Computed values

| Compound | Space group | System | Method | Defect formation energy [eV] |
|---|---|---|---|---|
| Cs3H2F | P-3m1 | neutral lithium interstitial, 24-atom supercell, referenced to the pure elements | PET-OMat-S (machine-learned potential) | 0.55 |
| Mo2AsP | P-6m2 | neutral phosphorus monovacancy, 36-atom supercell, referenced to the pure elements | PET-MAD-S 1.6 (machine-learned potential) | 3.37 |